OFR2 run on Rh₂ZnPdBi₈ [I4/mmm] finished: density of states N(E) averaged over approximately EF ± 0.4 eV = 0.360 states/eV per atom
r²SCAN run on Au₉In₃Bi₂Sb [R3], at 8 GPa finished: density of states N(E) averaged over approximately EF ± 0.4 eV = 0.313 states/eV per atom
r²SCAN+D3(BJ) run on Ti₄S₂Se₅Te [P3m1] finished: density of states N(E) averaged over approximately EF ± 0.4 eV = 0.336 states/eV per atom
LAK run on OsGaO₄ [P2₁/c] finished: density of states N(E) averaged over approximately EF ± 0.4 eV = 0.492 states/eV per atom